Calculated properties

When trigonal Al2C (aluminum carbide) (space group P-3m1) is calculated with rVV10, the lowest zone-centre optic mode frequency (negative when imaginary) is 271.2 cm-1.

We ran PBEsol on trigonal MgZn2Te3 (magnesium zinc telluride) (space group P31m) and found that its lowest zone-centre optic mode frequency (negative when imaginary) is 37.70 cm-1, its κ_l,avg (300 K) is 7.802 W/(m K), its κ_L perpendicular to c at 300 K is 7.539 W/(m K), its c-axis lattice thermal conductivity at 300 K is 8.330 W/(m K) and its isotopically pure lattice thermal conductivity κ_pure at 300 K, averaged over x, y and z is 7.995 W/(m K).

When trigonal SnGe2STe2 (space group P3m1) (external pressure of 4 GPa) is calculated with r2SCAN, the lowest zone-centre optic mode frequency (negative when imaginary) is 63.87 cm-1, the κ_l,avg (300 K) is 2.301 W/(m K), the κ_L perpendicular to c at 300 K is 2.551 W/(m K), the c-axis lattice thermal conductivity at 300 K is 1.800 W/(m K) and the isotopically pure lattice thermal conductivity κ_pure at 300 K, averaged over x, y and z is 2.332 W/(m K).

When AgPbF6 (space group P-1) is calculated with HSE06, the lowest zone-centre optic mode frequency (negative when imaginary) is 23.54 cm-1.

When MgZn3Zr4Rh4 (space group I4mm) (-2.4% uniaxial strain along [001]) is calculated with PBEsol, the lowest zone-centre optic mode frequency (negative when imaginary) is 49.91 cm-1.

When rhombohedral HgCd4SSe4 (space group R3m) (in the unit cell of HgZn4SSe4) is calculated with PBEsol, the lowest zone-centre optic mode frequency (negative when imaginary) is -31.85 cm-1.

We ran HSE06 on V2Cu2C (space group R-3m) and found that its lowest zone-centre optic mode frequency (negative when imaginary) is 96.66 cm-1.

When Cs5AgI4 (space group I4/mmm) is calculated with r2SCAN+D4, the lowest zone-centre optic mode frequency (negative when imaginary) is 11.27 cm-1 and the polarization-averaged long-wavelength refractive index is 1.729.